Within WC, MgIn2Te4 (magnesium indium telluride) in Ama2 (remark: doubtful: it includes the strain energy of another functional's geometry) is found to have an E_f of -0.4 eV atom⁻¹.

MgZn6Ga2 in Immm was studied in SevenNet-0 (machine-learned potential), where its E_f equals 0.0 eV atom⁻¹.

Sc8Sn3GeSe4 in R-3m was studied in PBEsol, where its E_f equals -1.2 eV atom⁻¹.

Within HSE06, RuNi2Cu2Al5 in P4/mmm (remark: doubtful: it includes the strain energy of another functional's geometry) is found to have an E_f of -0.6 eV atom⁻¹.

Within HSE06, CoNi5 in Cmmm (remark: doubtful: it includes the strain energy of another functional's geometry) is found to have an E_f of -0.1 eV atom⁻¹.

Within vdW-DF3-opt2, Ti3In in Pm-3m (remark: doubtful: it includes the strain energy of another functional's geometry) is found to have an E_f of -0.1 eV atom⁻¹.

Hf3S4Te2 in C2/m was studied in rVV10, where its E_f equals -1.4 eV atom⁻¹.

Within HSE06, NiCu2Al in I4/mmm is found to have an E_f of -0.3 eV atom⁻¹.

phenacite-type lithium tungstate was studied in PBEsol, where its E_f equals -2.3 eV atom⁻¹. Experiment gives it a formation enthalpy of -1603 kJ/mol.

Within PET-OMat-S (machine-learned potential), CsKAgSb in Ama2 is found to have an E_f of -0.4 eV atom⁻¹.

TiVInC in P63mc was studied in PBEsol, where its E_f equals -0.6 eV atom⁻¹.

Ru2PtGa3 in P4/mmm was studied in r2SCAN, where its E_f equals -0.5 eV atom⁻¹.

Within r2SCAN, KLa2MnO5 in Immm is found to have an E_f of -2.9 eV atom⁻¹.

Na2AgBi3ZrS8 in C2/m was studied in r2SCAN, where its E_f equals -0.9 eV atom⁻¹.

A 2D slab of TlCl2Br in Cm (1-layer slab) was studied in rVV10, where its E_f equals -0.7 eV atom⁻¹.

Within LDA, a 2D slab of V2Te3 in C2/m (1-layer slab) (remark: doubtful: it includes the strain energy of another functional's geometry) is found to have an E_f of -0.3 eV atom⁻¹.

Sn5SSe4 in C2/m was studied in r2SCAN, where its E_f equals -0.4 eV atom⁻¹.

Within rVV10, ScI3 (scandium iodide) in R-3 is found to have an E_f of -1.6 eV atom⁻¹. In experiments on it, the formation enthalpy is -531.7 kJ/mol (298 K).

Au5Ag2 in C2/c was studied in PBEsol, where its E_f equals 0.0 eV atom⁻¹.

Cs2CdGeTe4 in I-42m was studied in r2SCAN+D3(BJ), where its E_f equals -0.8 eV atom⁻¹.

Within SevenNet-l3i5 (machine-learned potential), BaMn2Bi2 in P21/m (remark: not the ground state; doubtful: it relaxed to a cell whose proportions differ from the given one's by over 8%) is found to have an E_f of -0.1 eV atom⁻¹.

LaInO in P4/nmm was studied in PBEsol, where its E_f equals -2.1 eV atom⁻¹.

Within HSE06, Rh3NiGa2 in P-3m1 (remark: doubtful: it includes the strain energy of another functional's geometry) is found to have an E_f of -0.8 eV atom⁻¹.

AuSnSbTe3 in P21/m was studied in PBEsol, where its E_f equals -0.1 eV atom⁻¹.